Calculated properties

Crystal; Space group; Case; Method; Remark; Result
SrBr₂; Pnma; -; DFT-r2SCAN; -; incompressibility 21 GPa
ZrCoAs; F-43m; -; DFT-r2SCAN; -; total magnetic moment per atom 0.00 Bohr magnetons per atom
Sc₂BiO₅; P2₁/c; -; r2SCAN+rVV10; -; atomic volume 12.6 Å3/atom
Al₇Ce₂; Imma; -; DFT-r2SCAN; -; calculated band gap 0.00 eV
CoAgAs; P21/m; -; r2SCAN+rVV10; -; atomic volume 14.6 Å3/atom
AgLuCaTe₃; P2₁/m; -; an optimally tuned hybrid (PBE-based, with a spin-orbit correction); -; calculated energy difference ΔE_g between the smallest direct and fundamental band gaps using the optimally tuned (OT) hybrid 0.19 eV
Ra2SiO4; C2/m; -; DFT-r2SCAN; the crystal is unstable; energy to release solid SiO₂ 1.51 eV per formula unit of SiO₂
Cr₃CoCuTe₆; P312; -; DFT-r2SCAN; -; incompressibility 62 GPa
Fe₃Ba₂O₇; R3m; -; DFT-HSE06; -; calculated minimum direct band gap 4.33 eV
TiCo₃S₅; Cm; -; r2SCAN+rVV10; -; "highest magnetic moment on any atom 2.13 Bohr magnetons; magnetic polarization J 0.07 T; magnitude of the spin polarisation P at the Fermi energy 18 %"
AlRe₃; Pm3̄n; (210) surface; DFT-PBEsol; -; work function 4.74 eV
OsTa₂Si; I4̄; spin-paired calculation; DFT-r2SCAN; -; atomic volume 15.7 Å3/atom
ZrCu₃O₄; P2₁/c; -; DFT-r2SCAN; -; total magnetic moment per atom 0.00 Bohr magnetons per atom
LuLiO₂; R3̄m; -; DFT-r2SCAN; -; E_f -3.09 eV per atom
RuIrSe4; P21/c; -; r2SCAN+rVV10; -; E_f -0.42 eV per atom
Ni₂La₅SrN₆; P4/nmm; -; DFT-r2SCAN; -; "calculated density 6.58 g/cc; energy relative to the most stable decomposition products 20 meV per atom; atomization energy per atom 5.47 eV per atom; density of states at the Fermi energy 0.39 per eV per atom"